Simulation summary

Within rVV10, C18H16Cl2N4O2Te2 in P-1 is found to have a lowest optical phonon at the zone centre (negative if imaginary) of 45.65 cm⁻¹. Within PET-OMat-S (machine-learned potential), Ag5Zn3 in Amm2 is found to have a lowest optical phonon at the zone centre (negative if imaginary) of 67.32 cm⁻¹. Ga2Ni3Sc in P6_3/mmc was studied in PBEsol, where its lowest optical phonon at the zone centre (negative if imaginary) equals 76.70 cm⁻¹. Within rVV10, F7PPb in P-1 is found to have a lowest optical phonon at the zone centre (negative if imaginary) of 38.87 cm⁻¹. Within rVV10, C5H4N2O2 in P2_1/m (at 3 GPa) is found to have a lowest optical phonon at the zone centre (negative if imaginary) of 54.68 cm⁻¹. HfSiZr in I4/mmm was studied in PET-OMat-S (machine-learned potential), where its lowest optical phonon at the zone centre (negative if imaginary) equals 92.00 cm⁻¹. Au3NbSeTe3 in R3m was studied in r²SCAN, where its lowest optical phonon at the zone centre (negative if imaginary) equals 34.74 cm⁻¹. Within r²SCAN, CTaZr2 in Cmmm is found to have a lowest optical phonon at the zone centre (negative if imaginary) of 123.6 cm⁻¹. V3Mo13 in Amm2 was studied in PET-MAD-S 1.6 (machine-learned potential), where its lowest optical phonon at the zone centre (negative if imaginary) equals 105.5 cm⁻¹. Within PET-OMat-S (machine-learned potential), Ag8Al in C2/m is found to have a lowest optical phonon at the zone centre (negative if imaginary) of 73.34 cm⁻¹. Within PET-OMAD-S+D3(BJ) (machine-learned potential), Be2CdSe3 in Cc is found to have a lowest optical phonon at the zone centre (negative if imaginary) of 53.59 cm⁻¹. Within PBEsol, AlB4Mn2Mo in Pmmm is found to have a lowest optical phonon at the zone centre (negative if imaginary) of 160.9 cm⁻¹. Co3PRh in Pm-3m was studied in PET-OMat-S (machine-learned potential), where its lowest optical phonon at the zone centre (negative if imaginary) equals -195.6 cm⁻¹. CFe4Ga4 in I4/mmm was studied in MACE-MPA-0 (machine-learned potential), where its lowest optical phonon at the zone centre (negative if imaginary) equals -64.86 cm⁻¹. Zn6STe5 in P3m1 was studied in Stillinger-Weber (force field), where its lowest optical phonon at the zone centre (negative if imaginary) equals 30.88 cm⁻¹. MnNi2 in P-3m1 was studied in PBEsol (remark: not the ground state), where its lowest optical phonon at the zone centre (negative if imaginary) equals 113.6 cm⁻¹.